Simulation summary

G0W0@ωB97X-D3(BJ)//ωB97X-D3(BJ) run on gaseous IrO(OH), name: hydroxooxoiridium (remark: not checked against measurements) finished: binding energy of occupied level 7, counted from the highest, with levels of like energy grouped = 29.9 eV, binding energy of occupied level 8, counted from the highest, with levels of like energy grouped = 32.5 eV